MS-PBEl gives Si5Ge3 (P1) a density of states within about 0.2 eV of the Fermi level of 0.075 states/eV per atom. DFT-HSE06 predicts that BaAu₂P₄ (Immm) (using the BaNi₂P₄ cell parameters) has a density of states within about 0.2 eV of the Fermi level of 0.247 states/eV per atom. WC gives Cr₂CoAl₃ (P4/mmm) (remark: not the ground state) a density of states within about 0.2 eV of the Fermi level of 0.523 states/eV per atom, a spin polarisation near the Fermi level of -22.77 % and a largest spin moment on one atom of 2.274 μB. DFT (LDA) predicts that SnGe (C2/m) has a density of states within about 0.2 eV of the Fermi level of 0.423 states/eV per atom, a mean Fermi velocity of 10.00 10⁵ m/s, a Drude plasma energy (mean over directions) of 8.575 eV and a resistivity times mean free path, ρλ (mean over directions) of 8.548 10⁻¹⁶ Ω m². r2SCAN-L predicts that Nb₅Ir (Cmmm) (using the V₅Ir cell parameters) has a density of states within about 0.2 eV of the Fermi level of 0.615 states/eV per atom. PBEsol+SOC predicts that NaCl-type SnAs (at a pressure of 1 GPa) has a density of states within about 0.2 eV of the Fermi level of 0.312 states/eV per atom and a mean Fermi velocity of 15.07 10⁵ m/s. optB88-vdW gives Au2InZn3 (P-4m2) (remark: doubtful) a density of states within about 0.2 eV of the Fermi level of 0.343 states/eV per atom. DFT-r2SCAN gives Ta₂NbRu (P4/mmm) ((100) in-plane biaxial strain of -1.5%) a density of states within about 0.2 eV of the Fermi level of 0.478 states/eV per atom, a mean Fermi velocity of 5.721 10⁵ m/s, an energy relative to the unstrained cell of 8.181 meV/atom and a mean in-plane stress, positive in tension of -5.349 GPa. SCAN gives MgCdSe2 (P4/mmm) a density of states within about 0.2 eV of the Fermi level of 0.095 states/eV per atom. DFT-r2SCAN predicts that NbCuNi₆ (Cmmm) (at a pressure of 8 GPa) has a density of states within about 0.2 eV of the Fermi level of 0.984 states/eV per atom. DFT-PBEsol gives LaBiRuAlO₆ (R3) (at a pressure of 12 GPa) a density of states within about 0.2 eV of the Fermi level of 0.423 states/eV per atom, a spin polarisation near the Fermi level of -79.01 % and a largest spin moment on one atom of 0.586 μB. DFT-PBEsol predicts that CsCl-type CoAl ([001]–[110] shear strain: +3%) has a density of states within about 0.2 eV of the Fermi level of 0.480 states/eV per atom, a mean Fermi velocity of 3.060 10⁵ m/s, an energy relative to the unstrained cell of 4.891 meV/atom and a shear stress of 4.647 GPa.